DFT results

Calculations on an O vacancy holding one H (charge 0; as H on metal; the missing O was bonded to 2 In and 1 Ga; nearest metals Ga at 1.7 Å, In at 2.6 Å, Ga at 2.9 Å, Zn at 3.2 Å and Ga at 3.5 Å) in amorphous InGaZnO4 of low density (5.53 g/cm³) with DFT-HSE06 (remark: not checked against measurements; a learned potential made the glass; it may ionize in a larger cell) yield an energy relative to the average of the two neighboring charge states (positive if this form is never stable) of 0.84 eV.